DFT results

Ga-Zn-O in the amorphous phase (Ga:Zn at. ratio 1:1), Ga atom (bonded to 4 O at 1.81 to 1.90 Å), sample 6, generated by quenching, no defect introduced | LAK on r²SCAN geometries (remark: such values missed their lab check; a learned potential made the glass) | quadrupole interaction constant C_Q of the ⁷¹Ga nucleus: -15.0 MHz
amorphous In-Ga-Zn oxide (In:Ga:Zn = 2:3:1), Ga atom (bonded to 4 O; 2.28 Å from the defect) at an O vacancy (charge +2; the missing O was bonded to 1 In, 2 Ga and 1 Zn; nearest metals Zn at 2.2 Å, Ga at 2.3 Å, Ga at 2.3 Å, In at 2.5 Å and Ga at 3.3 Å) | HSE06 on r²SCAN geometries (remark: such values missed their lab check; a learned potential made the glass; includes a lasting rearrangement of the glass) | quadrupole interaction constant C_Q of the ⁷¹Ga nucleus: -17.4 MHz
amorphous indium gallium zinc oxide with an atomic ratio of In:Ga:Zn = 1:4:1, Ga atom (bonded to 5 O; 3.46 Å from the defect) at an O vacancy (charge 0; the missing O was bonded to 3 Ga; nearest metals Ga at 1.5 Å, Ga at 1.6 Å, Ga at 2.6 Å, Ga at 3.5 Å and Zn at 3.5 Å) | HSE06 on r²SCAN geometries (remark: such values missed their lab check; a learned potential made the glass) | quadrupole interaction constant C_Q of the ⁷¹Ga nucleus: -16.2 MHz
Ga-Zn-O in the amorphous phase (Ga:Zn at. ratio 5:1), Ga atom (bonded to 5 O; 3.66 Å from the defect) at an O vacancy (charge 0; the missing O was bonded to 3 Ga; nearest metals Ga at 1.5 Å, Ga at 1.6 Å, Ga at 2.1 Å, Ga at 3.6 Å and Ga at 3.7 Å) | HSE06 on r²SCAN geometries (remark: such values missed their lab check; a learned potential made the glass) | quadrupole interaction constant C_Q of the ⁷¹Ga nucleus: 13.4 MHz
amorphous indium gallium zinc oxide with an atomic ratio of In:Ga:Zn = 1:2:1, Ga atom (bonded to 5 O; to 4 O without the defect; 2.43 Å from the defect) at interstitial H (charge +1; as a hydroxyl; nearest metals Ga at 2.4 Å, Ga at 2.4 Å, Zn at 2.6 Å, Zn at 2.7 Å and In at 2.8 Å) | HSE06 on r²SCAN geometries (remark: such values missed their lab check; a learned potential made the glass) | quadrupole interaction constant C_Q of the ⁷¹Ga nucleus: 20.6 MHz
amorphous Ga-Zn oxide (Ga:Zn = 2:1), Ga atom (bonded to 4 O; 3.79 Å from the defect) at an O vacancy (charge 0; the missing O was bonded to 2 Ga and 1 Zn; nearest metals Ga at 1.7 Å, Zn at 1.7 Å, Ga at 2.4 Å, Ga at 3.2 Å and Ga at 3.5 Å) | HSE06 on r²SCAN geometries (remark: such values missed their lab check; a learned potential made the glass) | quadrupole interaction constant C_Q of the ⁷¹Ga nucleus: -11.6 MHz
In-Ga-O in the amorphous phase (In:Ga at. ratio 1:2), Ga atom (bonded to 5 O; 3.38 Å from the defect) at interstitial H (charge -1; as a hydroxyl; nearest metals Ga at 2.4 Å, Ga at 2.4 Å, Ga at 2.5 Å, Ga at 2.7 Å and In at 2.9 Å) | LAK on r²SCAN geometries (remark: such values missed their lab check; a learned potential made the glass; metals trap two of the electrons, and in HSE06 such forms are almost never as stable as charge +1; includes a lasting rearrangement of the glass) | quadrupole interaction constant C_Q of the ⁷¹Ga nucleus: -19.3 MHz
amorphous Ga2O3, Ga atom (bonded to 4 O at 1.80 to 1.89 Å) (the lower in coupling of 2 such), defect-free, quenched sample 7 | LAK on r²SCAN geometries (remark: such values missed their lab check; a learned potential made the glass) | quadrupole interaction constant C_Q of the ⁷¹Ga nucleus: -17.2 MHz